HSE06 gives Mn on Ti's site in anatase TiO2 [I41/amd] (in its lowest form at each charge) (remark: the supercell may bias an open shell's anisotropy; not checked against measurements) a lowest principal value of the elastic dipole (positive if it expands the crystal) (charge -1, Fermi level at the valence band top) of -0.7 eV, a middle principal value of the elastic dipole (positive if it expands the crystal) (charge -1, Fermi level at the valence band top) of 6.3 eV and a highest principal value of the elastic dipole (positive if it expands the crystal) (charge -1, Fermi level at the valence band top) of 6.3 eV. DD-r2SCAN gives the H_i–H_i center in baddeleyite (ZrO2) (in its lowest form at each charge) (remark: not checked against measurements) a lowest principal value of the elastic dipole (positive if it expands the crystal) (charge 0) of 3.2 eV, a middle principal value of the elastic dipole (positive if it expands the crystal) (charge 0) of 4.3 eV and a highest principal value of the elastic dipole (positive if it expands the crystal) (charge 0) of 6.9 eV.